Computed values

r2SCAN+SOC gives AgMgPtZr (110) in F-43m (7.0 Å slab) an E_vac − E_F of 3.98 eV.
BEEF-vdW predicts that BNb2Ru6 (111) in Fm-3m (4.5 Å slab) has an E_vac − E_F of 5.12 eV.
HSE06 gives Al5Ni2TaTi2 (100) in P4/mbm (12.9 Å slab) an E_vac − E_F of 4.05 eV.
PBEsol gives a (11-20) thin film of CaLa2P (ca. 8 Å thick, in the ordered crystal's own setting) an E_vac − E_F of 2.80 eV.
HSE06 gives AgNiSr3 (110) in C2/m (12.0 Å slab) an E_vac − E_F of 2.57 eV.
r²SCAN gives Ag4Au3Sn2 (001) in C2/m (16.7 Å slab) an E_vac − E_F of 4.59 eV.
LDA predicts that a (10-10) film of CaSn2 (about 12 Å thick) (remark: doubtful) has an E_vac − E_F of 4.56 eV.
r²SCAN predicts that Au2NbTa (010) in Cmm2 (4.2 Å slab) has an E_vac − E_F of 4.53 eV.
WC predicts that BaP2Pt2Y (11-20) in P-3m1 (6.2 Å slab) has an E_vac − E_F of 3.28 eV.
LDA predicts that AlS2Sn (100) in I4/mcm (3.9 Å slab) has an E_vac − E_F of 5.07 eV.
HSE06 predicts that Rh3Ta2 (010) in Fdd2 (6.6 Å slab) has an E_vac − E_F of 4.48 eV.
HSE06 predicts that the (110) surface of TiNbRu2 in P4/mmm (6.5 Å film) has an E_vac − E_F of 4.59 eV.
PBEsol gives AlAuTa2 (110) in P4/mmm (4.0 Å slab) an E_vac − E_F of 4.18 eV.
PBEsol gives CuRh4 (110) in I4/m (4.2 Å slab) an E_vac − E_F of 4.81 eV.
r²SCAN predicts that a (100) thin film of Ga3LaZn (with a thickness of about 9 Å) has an E_vac − E_F of 4.14 eV.
HSE06 predicts that MgNSc2 (11-20) in P63/mmc (6.4 Å slab) has an E_vac − E_F of 3.14 eV.
PBEsol gives L12 Sn3U (111) (10.5 Å slab) (remark: not the ground state; doubtful) an E_vac − E_F of 3.99 eV.
optB86b-vdW predicts that GeMnSc (001) in P4/nmm (13.4 Å slab) has an E_vac − E_F of 3.41 eV.
WC predicts that Cu2RhTi (100) in I4/mmm (7.1 Å slab) has an E_vac − E_F of 4.23 eV.
SG4 predicts that Ir3Pt (110) in P4/mmm (5.8 Å slab) has an E_vac − E_F of 5.40 eV.
r²SCAN gives Co4Hf5Zn (110) in P4/mmm (8.9 Å slab) (remark: doubtful) an E_vac − E_F of 4.11 eV.
r²SCAN gives the (010) surface of PdNiSn4 in P21/c (10.4 Å film) an E_vac − E_F of 4.34 eV.
r²SCAN predicts that AlCo2Ru (110) in Fm-3m (8.2 Å slab) (remark: doubtful) has an E_vac − E_F of 4.82 eV.
r²SCAN gives a (100) thin film of C4TaV5 (~12 Å thick, indexed on the ordered crystal's axes, outermost V replaced by W) an E_vac − E_F of 4.36 eV.